Calculated properties

Task: estimate the r²SCAN result for Ru3LaGeSi (space group P-6c2, hexagonal) (remark: doubtful: it includes the strain energy of another functional's geometry).
Answer: E_f -0.56 eV atom⁻¹

Q: What does PW91 give for alpha-quartz SiO2 (remark: doubtful: it includes the strain energy of another functional's geometry)?
A: The E_f is -2.74 eV atom⁻¹.
In experiments on SiO2 (P3121), the formation enthalpy is -910.9 kJ/mol (low quartz (α-quartz), 298 K).

Q: What does rev-vdW-DF2 give for ReMoS2Se2 (space group Cm, monoclinic) (remark: doubtful: it includes the strain energy of another functional's geometry)?
A: The E_f is -0.56 eV atom⁻¹.

Task: estimate the r2SCAN+D3(BJ) result for ordered MgTe0.25Se0.75 (space group P-43m, cubic) (remark: doubtful: it includes the strain energy of another functional's geometry).
Answer: E_f -1.33 eV atom⁻¹

Q: What does GGA-PBEsol give for NiCoSi4 (space group P4/mmm, tetragonal) (remark: doubtful: it includes the strain energy of another functional's geometry)?
A: The E_f is -0.55 eV atom⁻¹.

Task: estimate the GGA-PBE result for BeZnO2 (space group P3m1).
Answer: E_f -1.92 eV atom⁻¹

Task: estimate the vdW-DF result for HfSn2SiO8 (space group C2).
Answer: E_f -2.19 eV atom⁻¹

Task: estimate the TPSS result for Cd10SeSTe8 (space group Pm, monoclinic) (remark: doubtful: it includes the strain energy of another functional's geometry).
Answer: E_f -0.41 eV atom⁻¹

Task: estimate the rVV10 result for ZrHf2S2Se2Te2 (space group C2, monoclinic).
Answer: E_f -1.24 eV atom⁻¹

Q: What does GGA-PBEsol give for SnHfSi2O8 (space group I-4, tetragonal)?
A: The E_f is -2.64 eV atom⁻¹.

Q: What does DFT-LDA give for MgZn3S4 (space group P-43m)?
A: The E_f is -1.05 eV atom⁻¹.

Q: What does GGA-PBE give for ordered PdSe0.75S1.25 (space group R3, rhombohedral)?
A: The E_f is -0.21 eV atom⁻¹.